crystal  symmetry  case  method  result
tetragonal HfRh4Zn2Si  P4/mmm  Ge substituting for Si, site fraction 1/4  OFR2  electronic DOS in a window of about ±0.4 eV centered on the Fermi energy 0.253 states/eV per atom
rhombohedral LaRh2CoGa4  R-3m  neutral Ga-on-La antisite defect, calculated in a cell of 32 atoms  r2SCAN  electronic DOS in a window of about ±0.4 eV centered on the Fermi energy 0.511 states/eV per atom
Ti3Ir2NiSi3  P-62m  -  optB86b-vdW  electronic DOS in a window of about ±0.4 eV centered on the Fermi energy 0.688 states/eV per atom
Ti2InN MAX phase  -  Hf substituting for In, Hf doping level: 25%  r2SCAN+SOC  electronic DOS in a window of about ±0.4 eV centered on the Fermi energy 0.612 states/eV per atom
monoclinic Mg6ZnGa  C2/m  neutral Mg-on-Zn antisite defect, calculated in a cell of 32 atoms  HISS  electronic DOS in a window of about ±0.4 eV centered on the Fermi energy 0.323 states/eV per atom
tetragonal ZrPt5As  P4/mmm  Sn substituting for As, site fraction 1/4  vdW-DF3-opt2  electronic DOS in a window of about ±0.4 eV centered on the Fermi energy 0.407 states/eV per atom
monoclinic CoPt4Ni3Si4  Pm  neutral vacancy on the Pt sublattice (12-fold site), calculated in a cell of 24 atoms  HSE06  electronic DOS in a window of about ±0.4 eV centered on the Fermi energy 0.188 states/eV per atom
cubic Ag3AsO4  P-43n  Al substituting for As, site fraction 1/4  PBEsol  electronic DOS in a window of about ±0.4 eV centered on the Fermi energy 0.402 states/eV per atom
Pt7Cu2  P-31m  -  LDA  electronic DOS in a window of about ±0.4 eV centered on the Fermi energy 1.119 states/eV per atom
Ti4C2PSe  P-6m2  neutral Ti vacancy (site 1 of 2), 32-atom cell  r2SCAN  electronic DOS in a window of about ±0.4 eV centered on the Fermi energy 0.414 states/eV per atom
tetragonal NpSi3  P4/mmm  -  HSE06  electronic DOS in a window of about ±0.4 eV centered on the Fermi energy 0.432 states/eV per atom; maximum atom-resolved spin moment 3.079 Bohr magnetons
orthorhombic Pd5Au2Ag  Pbam  Cd substituting for Ag, site fraction 1/4  EV93  electronic DOS in a window of about ±0.4 eV centered on the Fermi energy 1.011 states/eV per atom
orthorhombic MnZnSnSe4  Imma  Cu substituting for Zn, site fraction 1/4  PBEsol  electronic DOS in a window of about ±0.4 eV centered on the Fermi energy 0.412 states/eV per atom; near-E_F spin polarization 13.44 %; net spin magnetic moment per cell 13.14 Bohr magnetons; maximum atom-resolved spin moment 3.350 Bohr magnetons
Zr4AlC2Sb  P-6m2  -  MVS  electronic DOS in a window of about ±0.4 eV centered on the Fermi energy 0.385 states/eV per atom
Fe5Co2Ni  I4/mmm  -  AM05  electronic DOS in a window of about ±0.4 eV centered on the Fermi energy 0.913 states/eV per atom; near-E_F spin polarization -56.84 %; maximum atom-resolved spin moment 2.641 Bohr magnetons
TaNi6In  P4/mmm  Ag substituting for Ni (next to 2 In, 8 Ni and 2 Ta), 1 in 24  r2SCAN  electronic DOS in a window of about ±0.4 eV centered on the Fermi energy 0.404 states/eV per atom